When hydroxylated monoclinic ZrO2(-111) with 4.5 μ-OH per nm², after adsorbing 1.5 HCl/nm² (surface unit cell of 1.33 nm²) is calculated with HSE06//r2SCAN+rVV10 (remark: a rebuilt layer, which a real surface needn't reach), the shift of the vacuum level from the unmodified surface (against the potential deep in the slab) is 0.51 eV.